Simulation summary

crystal & system & theory & remark & result \\
\hline
pristine Ru(0001) & C atom (in C2H6Al; bonded to 3 H and Al, and to Ru of the surface) of the adsorbed product of the step AlMe3 → AlMe2* + Me*, surface coverage 0.99 nm⁻² & RPBE ΔSCF on r2SCAN+rVV10 geometries & its lab check passed, but had no case like this; the product may have lower forms & C 1s binding energy (referenced to the Fermi level, calibrated to one measured line) 283.63 eV \\
pristine W(110) & C atom (in C6H5CoO; bonded to H, 2 C and Co; one of 5 alike) of the adsorbed product of the step CoCp(CO)2 → Co(C5H5)(CO)* + CO*, surface coverage 0.88 nm⁻² & RPBE ΔSCF on r2SCAN+rVV10 geometries & its lab check passed, but had no case like this; the product may have lower forms & C 1s binding energy (referenced to the Fermi level, calibrated to one measured line) 284.47 eV \\
α-cristobalite SiO2(101) with 4.9 single silanols per nm² & C atom (in a molecule with no bond to the surface; bonded to 2 H and 2 C) of intact adsorbed (3-aminopropyl)triethoxysilane, coverage 0.61 per nm² & HSE06 ΔSCF on r2SCAN+rVV10 geometries & its lab check passed, but had no case like this & C 1s BE (vs. E_vac of the adsorbate-free surface, one-point calibration to experiment) 290.67 eV \\
monoclinic HfO2 (-111) surface after fluorination (18.3 × 10¹⁴ F atoms/cm²) & C atom (bonded to H, N and C; one of 2 alike) of intact adsorbed pyridine, surface coverage 0.76 nm⁻² & HSE06 ΔSCF on r2SCAN+rVV10 geometries & its lab check passed, but had no case like this; the surface is metastable, as it has a lower form; a bond of the surface opens & C 1s BE (vs. E_vac of the adsorbate-free surface, one-point calibration to experiment) 292.26 eV \\
amorphous Al2O3 with 7.2 F per nm² & C atom (in CH3; bonded to 3 H, and to Al of the surface) of reacted AlMe3 (split into C2H6Al (on F) and CH3 (on Al)), coverage 0.90 per nm² & PBEsol ΔSCF on r2SCAN+rVV10 geometries & its lab check passed, but had no case like this; one small patch, and a learned potential made the glass; the surface is metastable, as it has a lower form; other products may be lower & C 1s BE (vs. E_vac of the adsorbate-free surface, one-point calibration to experiment) 289.85 eV \\
pristine Mo(110) & C atom (in C4H12NSi; bonded to 3 H and Si; C-Si 1.90 Å) of reacted SiMe3(NMe2) (split into C4H12NSi (on Mo) and CH3 (on Mo)), surface coverage 0.89 nm⁻² & r2SCAN ΔSCF on r2SCAN+rVV10 geometries & its lab check passed, but had no case like this; other products may be lower & C 1s binding energy (referenced to the Fermi level, calibrated to one measured line) 284.21 eV \\